Simulation summary

Within RPBE ΔSCF on r²SCAN+rVV10 geometries, a surface Ir atom (bonded to 9 Ir, and to N of the adsorbate; 0.1 Å above the adsorbate-free surface's top heavy atom; one of 2 alike) beside intact adsorbed NH2 on clean Ir(111) (coverage 0.98 per nm²) is found to have an Ir 4f7/2 BE (vs. E_F, one-point calibration to experiment) of 60.64 eV and an Ir 4f7/2 CLS relative to the substrate component of -0.17 eV.

the gas-phase dissociation InH(OMe)⁺ → In(OMe)⁺ + H was studied in ωB97M-V//ωB97X-D3(BJ) (remark: not checked against measurements), where its dissociation energy (T = 0 K) equals 2.17 eV.